DFT results

Within rev-vdW-DF2, the reaction Me-amd* + HI* → HMe-amd* + I* on Ni(111) (HMe-amd: N,N'-dimethylacetamidine, Me-amd: N,N'-dimethylacetamidinate) is found to have an iodine-hydrogen distance in the activated complex (bond being broken) of 1.70 Å, a d_TS(N-H), forming bond of 2.36 Å, an absolute value of the transition-state imaginary frequency, frozen slab of 258 cm⁻¹, a net adsorbate charge at the transition state from Bader analysis of -0.35 e and a ΔE_ZPE‡ for the forward reaction of -0.01 eV. the reaction HI* + F* → HF* + I* on Ru(0001) precovered with 11.8 O per nm² (A = 1.02 nm²) was studied in rev-vdW-DF2 (remark: the barrier may be too low, as DFT didn't follow the whole path; DFT didn't follow the whole path), where its iodine-hydrogen distance in the activated complex (bond being broken) equals 1.76 Å, its d_TS(H-F), forming bond equals 1.35 Å, its absolute value of the transition-state imaginary frequency, frozen slab equals 267 cm⁻¹, its net adsorbate charge at the transition state from Bader analysis equals -0.39 e and its ΔE_ZPE‡ for the forward reaction equals -0.05 eV.